| Crystal | Space group | Functional | Formation energy [eV/atom] |
|---|---|---|---|
| Sn3As2Te6 | R-3m | r²SCAN+rVV10 | -0.13 |
| Na<sub>2</sub>EuIO<sub>6</sub> | P2<sub>1</sub>/c | r²SCAN | -1.65 |